We ran HSE06 on the (110) facet of VW3 in Fm-3m (6.6 Å thin film) (remark: doubtful) and found that its electronic density of states near the Fermi level (within about 0.2 eV) is 0.596 states/eV per atom.
When In substituting for Si in SrPt3Si2 in P6/mmm (1 in 12) is calculated with HSE06, the electronic density of states near the Fermi level (within about 0.4 eV) is 0.395 states/eV per atom.
When Na2Li2IrO4 in C2/m is calculated with r2SCAN, the largest atomic spin magnetic moment is 0.539 μB.
When In3Al2As3Sb2 in Imm2 is calculated with PET-MAD-S 1.6+D3(BJ) (machine-learned potential), the Debye temperature from elastic constants is 249.6 K.
When the (11-20) facet of SrAl2As2 in P63/mmc (8.0 Å thin film) is calculated with vdW-DF2 (remark: doubtful: it includes the strain energy of another functional's geometry), the E_surf is 0.8 J m-2.
We ran PBEsol on the (100) facet of manganese aluminum germanide in Pnma (9.3 Å thin film) (remark: doubtful) and found that its E_surf is 2.2 J m-2.
We ran MS1 on In2PAs in Pmn21 (remark: doubtful: it includes the strain energy of another functional's geometry) and found that its E_form is -0.2 eV per atom.
When arsenic substituting for bismuth (As_Bi) in Na2InBiI6 in R3 (1 out of 4) is calculated with LDA (remark: doubtful: it includes the strain energy of another functional's geometry), the energy of substitution is 1.1 eV.
We ran OFR2 on Y6NiSi2 in P-62m and found that its electronic density of states near the Fermi level (within about 0.4 eV) is 1.238 states/eV per atom.
When Al5InSb6 in P31m is calculated with PBEsol0, the ΔE_mix vs. P63mc InSb and P63mc AlSb is 0.715 meV per atom.
When a neutral Cl vacancy (5-fold site) in Cs2InCl5 in I4mm (32-atom cell) is calculated with PBEsol, the cell spin magnetic moment is 0.997 μB and the largest atomic spin magnetic moment is 0.305 μB.
When BaSr3S2H4 in Cm is calculated with PET-MAD-S 1.6 (machine-learned potential), the volume is 22 Å3/atom.
We ran OFR2 on MgHfIr2 in P4/mmm and found that its calculated bandgap is 0.0 eV.
We ran SevenNet-0 (machine-learned potential) on CsNa2CuS2 in I4/mmm (remark: doubtful: the cell is unstable against strain in DFT) and found that its elastic stiffness coefficient c11 is 41.94 GPa, its elastic stiffness coefficient c12 is 14.61 GPa, its elastic stiffness coefficient c13 is 21.71 GPa, its elastic stiffness coefficient c33 is 34.80 GPa and its elastic stiffness coefficient c44 is -3.12 GPa.
We ran HSE06+D3 on ScAsS4 in P-1 and found that its volume is 23 Å3/atom.
We ran TM on the (11-20) surface of AgCu6 in R-3 (6.8 Å film) and found that its calculated bandgap is 0.0 eV.